## the aqueous cleavage of the Zr-O bond of Zr(OH)3-OZr(OH)3 (a cluster model of ZrO2) by F⁻, 4 further explicit waters, etchant at 1 mol/L, a path on which the metal first binds the new group
ωB97M-V/C-PCM//B3LYP-D4 results
remark: this method missed its lab check; the metal has fewer neighbors than in many solids, so may react far more easily than its film; the metal may hold too few waters; ωB97M-V's barriers on metals are below measured ones; forms with a further bridge, which can be much lower, were left out
Gibbs energy barrier at 25 °C (largest rise from the reactants or any minimum reached first): 54.1 kJ/mol
log10 of the Eyring rate per bond in s⁻¹ (25 °C, 1 mol/L of etchant): 3.3

## F⁻ attack on a SiF3-OSiH3 cluster representing SiO2 with Si–O bond rupture in aqueous medium, 3 additional explicit water molecules, 1 M etchant, associative mechanism
PBE0-D3(BJ)/SMD//B3LYP-D4 results
remark: this method missed its lab check
Gibbs energy barrier at 25 °C (largest rise from the reactants or any minimum reached first): 36.9 kJ/mol
log10 of the Eyring rate per bond in s⁻¹ (25 °C, 1 mol/L of etchant): 6.3

## aqueous cleavage of the Ge-Ge bond of Ge(OGeH3)2(GeH3)-GeH3 (a cluster model of germanium under its native oxide) by water, 3 additional explicit water molecules, pure water, associative mechanism
ωB97M-V/SMD//B3LYP-D4 results
remark: this method missed its lab check; ωB97M-V's barriers for Ge and SiGe are far above those from measured etch rates
Gibbs energy barrier at 25 °C (largest rise from the reactants or any minimum reached first): 138.5 kJ/mol
log10 of the Eyring rate per bond in s⁻¹ (25 °C, in pure water): -11.5

## Hf-O bond of Hf(OH)3-OZr(OH)3 (model cluster of doped or mixed HfO2) cleaved in water by H3PO4, 3 additional explicit waters, etchant concentration 1 mol/L, via initial coordination of the entering group to the metal
ωB97M-V/SMD//B3LYP-D4 results
remark: this method missed its lab check; the metal has fewer neighbors than in many solids, so may react far more easily than its film; the metal may hold too few waters; ωB97M-V's barriers on metals are below measured ones; forms with a further bridge, which can be much lower, were left out
Gibbs energy barrier at 25 °C (largest rise from the reactants or any minimum reached first, even off the path): 59.0 kJ/mol
log10 of the Eyring rate per bond in s⁻¹ (25 °C, 1 mol/L of etchant): 2.5

## Si–C bond scission by water in the low-k SiOCH cluster model SiF3–CH3 under aqueous conditions, 1 further explicit water, in pure water, an alternative to the lowest path found, associative path
r2SCAN-D4/SMD//B3LYP-D4 results
remark: this method missed its lab check; a structure keeps a stray imaginary mode
Gibbs energy barrier at 25 °C (largest rise from the reactants or any minimum reached first): 144.7 kJ/mol

## aqueous H2O2 oxidation, with HCl participating, of the Ge–Si bond in a cluster mimicking SiGe (GeH(OH)2-SiH3), 3 additional explicit water molecules, 1 M preassociated etchant, stepwise oxidation
PBE0-D3(BJ)/SMD//B3LYP-D4 results
remark: this method missed its lab check; ωB97M-V's barriers for Ge and SiGe are far above those from measured etch rates
Gibbs energy barrier at 25 °C (largest rise from the reactants or any minimum reached first): 68.3 kJ/mol
log10 of the Eyring rate per bond in s⁻¹ (25 °C, 1 mol/L of preassociated etchant): 0.8

## oxidation of Si(SiH3)3-SiH3 (a cluster analogue of silicon) at its Si-Si linkage by H2O2 plus HF in aqueous media, explicit solvation +3 H2O, 1 M etchant, components pre-bound, alternative to the lowest path located, one-step oxidation
ωB97M-V/SMD//B3LYP-D4 results
remark: this method missed its lab check
Gibbs energy barrier at 25 °C (largest rise from the reactants or any minimum reached first): 122.0 kJ/mol

## aqueous acid attack by H3O⁺ on cluster-modeled low-k organosilicate (Si(OSiH3)(CH3)2-OSiH3) with hydrolytic Si-O bond rupture, 3 extra explicit H2O, [etchant] = 1 M, associative alternative to the lowest pathway found
PBE0-D3(BJ)/SMD//B3LYP-D4 results
remark: this method missed its lab check; probably too high, as the hydronium must stay beside the bond
Gibbs energy barrier at 25 °C (largest rise from the reactants or any minimum reached first): 94.1 kJ/mol